DFT results

TlSc₃O₅ (Pnma, no. 62), (100) slab / r²SCAN / surface energy γ: 0.8 J m-2